Computed values

## bare Ge(100), with buckled dimers (p(2×2)), band of the symmetric C-H stretch of CH3 bonded to C (4 modes per cell) at the reacting site after the step Hf(NEtMe)4 → Hf(NEtMe)3* + NEtMe*, 1.3 nm² cell
rev-vdW-DF2 results
remark: the product may have lower forms
avg. bond length (stretching bonds): 1.104 Å

## hydroxylated (101) face of α-cristobalite SiO$_2$ with 4.9 OH nm⁻² present as single silanols, band of the Si-O stretch of OH bonded to Si (mixed with the bend of OH bonded to Si; motion of the slab's own bonds; 5 modes per cell) at the reacting site before the step O-H* + GaMe3 → O-GaMe2* + CH4, simulation cell of 1.6 nm²
r2SCAN+rVV10 results
avg. bond length (stretching bonds): 1.630 Å
k$_∥$ (Cartesian, interatomic, along the bond): 26.4 eV/Å²
band composition (share of the assigned motion): 51 %